We ran rev-vdW-DF2 on the reaction HF* → F* + H* on Si-terminated tetragonal MoSi2(112) precovered with 14.5 F per nm² (1.24 nm² surface supercell) (remark: this method missed its lab check on clean surfaces' barriers; the surface itself rearranges; the layer has a lower arrangement that the search missed; the layer rearranges into a higher form than its reference, and a lower one may exist; may include a further rebuilding of the surface) and found that its reverse activation barrier from the separately adsorbed products is 1.92 eV.